DFT results

RPBE on rescaled r²SCAN geometries predicts that a freestanding nanowire (growth direction [110], diameter 1.05 nm) of cubic hafnium(III) nitride (HfN) (Fm-3m) (24-atom Hf12N12 repeat unit) has a density of states at the Fermi level of 0.173 states/(eV atom).

RPBE at r²SCAN's lattice gives a vacancy–sulfur defect pair (V(C)–S(C)) in 4H-carborundum (4H polytype, charge +2, Cs symmetry, atom: the defect's S, with 4 Si as neighbours) a highest single-atom vibrational wavenumber with all other atoms frozen of 397 cm⁻¹.

DD-PBE0 on HSE06 geometries predicts that a hydrogen–scandium defect pair (H(i)–Sc(Zr)) in monoclinic zirconium(IV) oxide (P21/c) (charge -1, spin 1/2, about C1 symmetry, nucleus: H with 1 O at 0.98 Å and 1 Sc at 2.27 Å, part of the defect, 2.6 Å from the atom with the most spin) (remark: this charge is never the stable one) has a ¹H isotropic hyperfine coupling constant of -2.28 MHz, a T(¹H) (A∥ = A_iso + 2T) of -3.49 MHz and a local spin population from Voronoi analysis of 0.060 electrons.

LAK ΔSCF on r²SCAN geometries gives an O atom (of a hydroxyl; neighbours Zn at 2.03 Å (which has 4 O), In at 2.15 Å (6 O), In at 2.29 Å (6 O); H at 1.011 Å; 1.01 Å from the defect) at interstitial H (charge +1; as a hydroxyl; nearest metals In at 2.6 Å, Zn at 2.7 Å, In at 2.7 Å, Ga at 2.7 Å and In at 3.0 Å) in amorphous In-Ga-Zn oxide (In:Ga:Zn = 2:1:2) (remark: a learned potential made the glass; without the cell's charged background, about 0.2 eV higher per unit of positive charge) an O 1s chemical shift in binding energy, referenced to the average of all O sites in the defect-free film of 1.36 eV.

r2SCAN predicts that the interstitial-interstitial B–H complex in hexagonal elemental ruthenium (Ru) (P63/mmc) (96-site cell, pair separation 2.33 Å, 3 common host neighbours, B with 6 and H with 6 Ru neighbours) has a change in total relaxation volume on association of the two defects of -0.1 Å3, a max. displacement of a matrix atom of 0.13 Å, a Bader charge on B of -0.04 e, a shortest B-Ru interatomic distance of 2.01 Å, a Bader charge on H of -0.19 e and a shortest H-Ru interatomic distance of 1.86 Å.

rev-vdW-DF2 predicts that the reaction Nb(CH3)3Cl2* → Nb(CH2)(CH3)2Cl2* + H* on Si-terminated NbSi2(10-12) precovered with 13.7 Si per nm² (1.53 nm² cell) (remark: this method missed its lab check on clean surfaces' barriers; the layer has a lower arrangement that the search missed) has a transition-state energy relative to the gas-phase reactant of 0.43 eV.

HSE06 on r²SCAN geometries gives an In atom (bonded to 5 O; 3.75 Å from the defect) at an O vacancy holding one H (charge +1; as H on metal; the missing O was bonded to 1 In and 3 Zn; nearest metals In at 1.8 Å, Zn at 2.1 Å, Zn at 2.3 Å, Zn at 3.1 Å and Zn at 3.3 Å) in amorphous oxide of In and Zn in the atomic ratio 1:1 (remark: such values missed their lab check, which had only other elements; a learned potential made the glass; includes a lasting rearrangement of the glass) a C_Q(¹¹⁵In) of -90 MHz.

HSE06 gives a tellurium–silicon defect pair (Te(As)–Si(Al)) in aluminium arsenide (AlAs) (ground-state structure at each charge state q) (remark: the pair may not be bound; not checked against measurements) a ΔE_form at ε_vol = -1.5% (hydrostatic), q = +2, E_F at VBM of 62 meV, a ΔE_form at ε_vol = +1.5% (hydrostatic), q = +2, E_F at VBM of -58 meV, a change in defect formation energy at -2% biaxial strain in the (001) plane, most favorable orientation, charge state +2, Fermi level at the VBM of 232 meV, a change in defect formation energy at +2% biaxial strain in the (001) plane, most favorable orientation, charge state +2, Fermi level at the VBM of 169 meV, a ΔE_form (-1% strain, uniaxial stress ∥ [110], q = +2, E_F at VBM, most stable orientation) of 140 meV and a ΔE_form (+1% strain, uniaxial stress ∥ [110], q = +2, E_F at VBM, most stable orientation) of 38 meV.

ωB97M-V//r²SCAN+rVV10 predicts that the reaction Zr(OCH3)* + F* + CH3OH(g) → Zr(OCH3)2* + HF(g) at a top Zr atom (originally bonded to 6 F; already out on the surface, 6.4 Å from its lattice site) on fluorinated monoclinic ZrO2(-111), with 18.0 F per nm² (in a rebuilt form of the surface, 1.33 nm² cell) (remark: not checked against measurements; includes a rearrangement of the surface; the surface has many rebuilt forms, and lower ones may exist; the surface is metastable, as it has a lower form) has a ΔE_rxn for the ligand-uptake step of -0.09 eV.

RPBE ΔSCF on r²SCAN+rVV10 geometries predicts that a surface Ti atom (bonded to 5 N, and to F and W of the adsorbate; 0.1 Å above the adsorbate-free surface's top heavy atom; one of 2 alike) beside the adsorbed product of the step WF5* → WF4* + F* (earlier: WF6 dissociates at its bond to F) on pristine TiN(100) (adsorbed at a surface density of 0.86 × 10¹⁴ per cm²) (remark: its lab check passed, but had no case like this; its calibration, in a metal, may not carry over; the product may have lower forms) has a BE(Ti 2p3/2) relative to the Fermi edge with single-line experimental calibration of 454.75 eV.

r2SCAN predicts that Sn substitution for Ti at the (113) TB of C54 TiSi2 (one impurity atom per 0.72 nm², a being the shortest cell edge and c the longest) (remark: not checked against measurements; the solute relaxes over 1 Å off that site) has a segregation energy at the most stable site, relative to a substitutional site in bulk TiSi2 (negative = favorable segregation) of -2.07 eV.

r²SCAN+rVV10 gives a free-standing (001) film of 6 cation layers cut from polar orthorhombic (Pca21) Hf0.5Zr0.5O2 (polar axis c, Hf and Zr in alternate planes, 1×2 cell, with 2 × (OH⁻ added on the positive face and H⁺ added on the negative face), doped with 1 Ti for Hf per 53 Å² cell, dopants in the outermost cation layer at the polarization's negative face) (remark: not checked against measurements) a mean change on doping in the bond vectors of cation layer 1, counted from the polarization's positive face of 0.00 Å, a mean change on doping in the bond vectors of cation layer 2, counted from the polarization's positive face of 0.01 Å, a mean change on doping in the bond vectors of cation layer 3, counted from the polarization's positive face of 0.02 Å, a mean change on doping in the bond vectors of cation layer 4, counted from the polarization's positive face of 0.04 Å, a mean change on doping in the bond vectors of cation layer 5, counted from the polarization's positive face of 0.15 Å and a mean change on doping in the bond vectors of cation layer 6, counted from the polarization's positive face of 0.40 Å.

transition-state theory with Eckart tunneling on PW6B95-D3(BJ)//ωB97X-D3(BJ) predicts that the gas-phase reaction Ru(CH2CHCH2)2(cod) + SiH2Cl2 → Ru(CH2CHCH2)Cl(cod) + SiH2ClCH2CHCH2 (cod: 1,5-cyclooctadiene) (remark: not checked against measurements; part of the path wasn't followed, so the barrier may be higher) has a log₁₀ of the second-order rate constant (cm³ molecule⁻¹ s⁻¹) in the infinite-pressure limit at 100 °C of -33.4, a log₁₀ of the second-order rate constant (cm³ molecule⁻¹ s⁻¹) in the infinite-pressure limit at 200 °C of -29.5, a log₁₀ of the second-order rate constant (cm³ molecule⁻¹ s⁻¹) in the infinite-pressure limit at 300 °C of -27.0 and a log₁₀ of the second-order rate constant (cm³ molecule⁻¹ s⁻¹) in the infinite-pressure limit at 400 °C of -25.2.

RPBE//rev-vdW-DF2 predicts that Cu(CH3CH(CH2)CH3) adsorbed on Al/Cu-terminated θ-CuAl2(101) (remark: the same calculation in rev-vdW-DF2 missed its lab check; a bond is so stretched that an adsorbate may be little more than its pieces) has a formation energy with Cu(s), CH4(g) and H2(g) as reference states of 3.38 eV.

HSE06 gives an yttrium–germanium defect pair (Y(Al)–Ge(Al)) in alpha-aluminum(III) oxide (ground-state structure at each charge state q) (remark: its two charges lie on unlike sites or axes; not checked against measurements) a (+/-) CTL above the VBM of 5.68 eV, a pressure dependence of the (+1/-1) level above E_V, d(E_T − E_V)/dP of 33 meV/GPa and a pressure coefficient of the depth of the (+1/-1) charge transition level below the conduction band edge of 19 meV/GPa.

r2SCAN gives a silicon–niobium defect pair (Si(Hf)–Nb(Hf)) in m-hafnium(IV) oxide (M_tot = 2 μ_B at q = -1, M_tot = 1 μ_B at q = -2, metastable state at q = -2) (remark: such values missed their lab check) an energy released on relaxing charge state -1 from the equilibrium geometry of charge state -2 to its own of 0.75 eV, a S (q = -1, from the q = -2 geometry) of 20, an effective phonon energy ħΩ in charge state -1, along the -1/-2 configuration coordinate of 29 meV and an effective phonon energy ħΩ in charge state -2, along the -1/-2 configuration coordinate of 25 meV.